Computed values

LuTa3O9 [Pnma, #62] by MACE-MPA-0+D3(BJ) (machine-learned potential) -> formation enthalpy -3.23 eV atom⁻¹
Ti4Si3O [Cmmm, #65] by HSE -> formation enthalpy -0.78 eV atom⁻¹
Ba4Al [I4/m, #87] by r2SCAN+SOC -> formation enthalpy -0.08 eV atom⁻¹
Ga5AlAs4Sb2 [P3m1] by r2SCAN-L (remark: doubtful: it includes the strain energy of another functional's geometry) -> formation enthalpy -0.33 eV atom⁻¹
Nb2NiAs [P21/m, #11] by PET-OMat-S (machine-learned potential) -> formation enthalpy -0.44 eV atom⁻¹
CsRb3Mg2Sn2 [Pm, #6] by GGA-PBEsol -> formation enthalpy -0.16 eV atom⁻¹
YRu2P2 [P4/nmm, #129] by OFR2 (remark: doubtful: it includes the strain energy of another functional's geometry) -> formation enthalpy -0.97 eV atom⁻¹
Na2ZnSiS4 [Pc] by DFT-LDA (remark: doubtful: it includes the strain energy of another functional's geometry) -> formation enthalpy -1.06 eV atom⁻¹
Mg6SiGe3 [Immm, #71] by rSCAN (remark: doubtful: it includes the strain energy of another functional's geometry) -> formation enthalpy -0.14 eV atom⁻¹
Co2NiPtAl4 [Pmm2, #25] by HSE (remark: doubtful) -> formation enthalpy -0.76 eV atom⁻¹
WV2CrN4 [Cmmm] by MACE-MPA-0 (machine-learned potential) -> formation enthalpy -0.65 eV atom⁻¹
AgAuIn8 [C222, #21] by GGA-PBEsol -> formation enthalpy -0.06 eV atom⁻¹
Th4N2Bi2SO [C222, #21] by GGA-PBEsol -> formation enthalpy -1.73 eV atom⁻¹
InSbSTe2 [Cm, #8] by DFT-LDA (remark: doubtful: it includes the strain energy of another functional's geometry) -> formation enthalpy -0.03 eV atom⁻¹
LuRhH6 [R-3m, #166] by MS0 -> formation enthalpy -0.39 eV atom⁻¹
VCoGe [I4mm] by RPA@PBEsol (remark: doubtful: it includes the strain energy of another functional's geometry) -> formation enthalpy -0.11 eV atom⁻¹